DFT results

At the r2SCAN, from the Fermi surface level, Sc2Pt3Si2 [Pbam] shows an average unscreened plasma frequency of 1.88 eV.